compound, space group, system, method, remark, result, experimental value
rhombohedral Y₄Pd₂ZnGa, "R-3m, rhombohedral", -, r2SCAN meta-GGA, -, density of electronic states g(E) within roughly 0.2 eV on either side of the Fermi level 0.598 states/eV per atom; Voigt–Reuss–Hill shear modulus 30.47 GPa; E_Hill 81.27 GPa; elastic modulus C11 125.5 GPa; elastic modulus C12 61.54 GPa; elastic modulus C13 58.40 GPa, -
monoclinic C₁₀H₁₀Cl₆IN₂P, "C2/m, monoclinic", -, HSE06+D3(BJ), without LO-TO splitting, highest Γ-point phonon frequency 3241 cm-1, -
cubic CSe₂, "Pa-3, cubic", under an applied pressure of 6 GPa, rVV10, -, directional harmonic mean hole mass ⟨1/m_h*⟩⁻¹ 0.595 mₑ, -
Cs3TaSe4, I-42m, -, PET-OMat-S (machine-learned potential), -, volume 52.3 Å3/atom, -
orthorhombic V₂WSi₆, "C222, orthorhombic", -2% axial strain in the [001] direction, DFT (PBEsol), doubtful, energy difference ΔE with respect to the unstrained lattice 6.722 meV/atom, -
cubic IrCoZnGa, "F-43m, cubic", -, DFT (PBEsol), -, elastic modulus C44 112.8 GPa; Voigt-Reuss-Hill Poisson ratio ν_VRH 0.327; v_L (polycrystal) 5.109 km s⁻¹; transverse elastic wave velocity in the polycrystal 2.589 km s⁻¹; Debye temperature (elastic) 371.4 K, -
rhombohedral Zr₈SiC₃, "R-3m, rhombohedral", under an applied pressure of 8 GPa, r2SCAN meta-GGA, -, density of electronic states g(E) within roughly 0.4 eV on either side of the Fermi level 0.511 states/eV per atom, -
full-Heusler MnCo₂Si, -, -2% (111) biaxial strain, PBEsol+SOC, -, magnetic moment 1.25 μ_B/atom, "unstrained MnCo2Si (full-Heusler, Fm-3m): saturation moment per atom = 1.27 μB (bulk)"
trigonal CoCu₂In₃, "P-3m1, trigonal", -, DFT-LDA, -, density of electronic states g(E) within roughly 0.2 eV on either side of the Fermi level 0.374 states/eV per atom, -
cubic CrCd₃, "Pm-3m, cubic", -, MACE-MPA-0 (machine-learned potential), not the ground state, v_L (polycrystal) 3.410 km s⁻¹; transverse elastic wave velocity in the polycrystal 1.722 km s⁻¹; Debye temperature (elastic) 210.3 K, -
orthorhombic K₂SBr₃Cl₃, "Fmm2, orthorhombic", -, DFT (PBEsol), -, ΔE_f -1.03 eV/atom, -
orthorhombic VWB₄, "Pmmm, orthorhombic", +1% axial strain in the [100] direction, DFT (PBEsol), -, density of electronic states g(E) within roughly 0.2 eV on either side of the Fermi level 0.443 states/eV per atom; energy difference ΔE with respect to the unstrained lattice 1.357 meV/atom; uniaxial tensile stress (negative in compression) 5.435 GPa, -
tetragonal scheelite BiVO₄, -, +0.8% (001) biaxial strain, r2SCAN meta-GGA, -, directional harmonic mean hole mass ⟨1/m_h*⟩⁻¹ 1.152 mₑ; energy difference ΔE with respect to the unstrained lattice 1.143 meV/atom; average in-plane stress (σ_xx + σ_yy)/2 (tensile > 0) 1.784 GPa, -
orthorhombic SrPd₃B, "Imma, orthorhombic", -, DFT-LDA, doubtful: it includes the strain energy of another functional's geometry, ΔE_f -0.45 eV/atom, -
trigonal InAlPAs, "P3m1, trigonal", -, SevenNet-l3i5 (machine-learned potential), -, elastic modulus C44 27.65 GPa; Voigt-Reuss-Hill Poisson ratio ν_VRH 0.279; Vickers hardness (empirical model) 4.870 GPa; v_L (polycrystal) 5.067 km s⁻¹; transverse elastic wave velocity in the polycrystal 2.806 km s⁻¹; Debye temperature (elastic) 317.9 K, -
Zn3As2, P-3m1, -, HSE06 hybrid DFT, doubtful: it includes the strain energy of another functional's geometry, ΔE_f -0.12 eV/atom, Zn3As2 (phase not stated): formation enthalpy = -32 kcal/mol (298 K)